Calculated properties

Formula	Symmetry	Case	Method	Largest shift of a host atom [Å]
HfSnSi2O8	Cmm2	neutral H_i defect, 24-site supercell	DFT (PBE)	0.262
SrAg4PSb	R3m	neutral Ag_Sr defect, 28-site supercell	DFT (PBEsol)	1.355